{"formula": "FeP4 (iron tetraphosphide)", "sg": "C2221, #20", "xc": "HSE06 hybrid DFT", "theoretical band gap [eV]": 1.9, "expt.": "FeP4 (monoclinic, P21/c): band gap 0.32 eV (300 K, thermal gap, twice the resistivity activation energy, resistivity vs temperature)"}
{"formula": "Mg2RuAl", "sg": "P4mm, #99", "xc": "r2SCAN meta-GGA", "interband imaginary permittivity ε″ at 0.5 eV": 5.6, "interband imaginary permittivity ε″ at 0.75 eV": 11, "interband imaginary permittivity ε″ at 1 eV": 20, "interband imaginary permittivity ε″ at 1.25 eV": 19, "interband imaginary permittivity ε″ at 1.5 eV": 21, "interband imaginary permittivity ε″ at 2 eV": 21}
{"formula": "Ra4LuIr3O12", "sg": "R-3m, #166", "xc": "r2SCAN meta-GGA", "n(Lu 5d) per atom summed over filled states": 1.4, "centroid of the occupied Lu 5d PDOS (EF = 0) [eV]": -4.05, "n(Lu 4f) per atom summed over filled states": 14, "centroid of the occupied Lu 4f PDOS (EF = 0) [eV]": -3.08, "n(Ir 5d) per atom summed over filled states": 6.6, "centroid of the occupied Ir 5d PDOS (EF = 0) [eV]": -4.16}
{"formula": "CsVF4", "sg": "P2/c, #13", "xc": "r2SCAN+U shifted to the HSE06 gap", "589 nm index of refraction with vibration direction approximately normal to (100)": 1.54, "n(589 nm) at 5° from c": 1.55, "index of refraction along b at a wavelength of 589 nm": 1.58}
{"formula": "KCuNpCl6", "sg": "P-31c", "xc": "r2SCAN+U+rVV10", "neptunium site moment [μB]": 2.88}
{"formula": "C20H28NiS6", "sg": "P-1, #2", "xc": "r2SCAN+rVV10", "valence-band separation Ev1 − Ev2 [eV]": 0.04}
{"formula": "C16H24MgN2O8", "sg": "P-1", "xc": "r2SCAN+rVV10", "electron band mass [m0]": 16.00}
{"formula": "Rh3Se4", "sg": "P-1, #2", "xc": "r2SCAN meta-GGA", "DOS at the Fermi level [per eV per atom]": 0.45}